Crystal	System	Theory	Remark	Shortest F-Ru distance from the solute [angstrom]	Shortest F-C distance from the solute [angstrom]	Bader charge of solute F [e]	Voronoi polyhedral volume of the F solute atom [Å^3]
F solute at the Ru(0001)∥BLG coincidence-lattice interface	ground-state site, one solute per 0.82 nm², 13:16 surface-cell ratio, relative rotation 13.9°, graphene under -1% and -1% strain	r2SCAN+rVV10	an idealized interface, with no sites tried inside the graphene	2.07	2.49	-0.69	14.4